Task: estimate the r²SCAN result for IrFeMn (Imm2).
Answer: spin-spiral energy gain over the lowest collinear state 0.0 meV per magnetic atom, turn angle per unit length of the magnetic spiral 0 ° per nm, canting angle from collinear alignment of the spin spiral's closest spins that rotate relative to each other 0.00 degrees and proportion of the spin-twist energy penalty cancelled by competing interactions 5 %

Q: What does r2SCAN+U give for SrV2O4Se2 (P-1) (remark: the magnetic order is undecided)?
A: The highest magnetic moment on any atom is 1.58 μB, the magnetisation μ_0M is 0.12 T, the magnitude of the spin polarization at the Fermi level is 22 % and the magnetic energy difference ΔE = E_other − E_FM (lowest-energy other order) is 0.0 meV per magnetic atom.

Q: What does r2SCAN+rVV10 give for MgAlSb (R-3m)?
A: The net spin moment is 0.00 Bohr magnetons per atom.

Task: estimate the r²SCAN result for ZnSr2O3 (Pnma).
Answer: calculated density 5.47 g/cm³ and cohesive energy 4.80 eV/atom

Task: estimate the r²SCAN result for CaRuSb2Te6 (P2/m).
Answer: mean atomic volume 31.0 Å3/atom

Task: estimate the r2SCAN+rVV10 result for BaTlF5 (Pbcm).
Answer: mean atomic volume 15.7 Å3/atom

Q: What does r²SCAN give for TaSr2P2 (P4/nmm)?
A: The ΔE_f is -0.97 eV/atom.

Q: What does r2SCAN+rVV10 give for PtK2Cs2C2I2 (C2/m)?
A: The net spin moment is 0.00 Bohr magnetons per atom.

Q: What does r2SCAN+U give for SrCuMn2O5 (P1)?
A: The mean atomic volume is 11.8 Å3/atom.

Q: What does r²SCAN give for the (100) surface plane of WPbBa2O6 (Fm-3m) (remark: perhaps lowered by a distortion)?
A: The surface energy per unit area is 0.45 J m⁻².

Q: What does r²SCAN give for the (001) surface plane of Au2Cu2Mn4N (I4/mmm)?
A: The surface energy per unit area is 1.20 J m⁻².

Task: estimate the HSE06 result for SnAu2Cs2 (I-42d).
Answer: calculated band gap 0.87 eV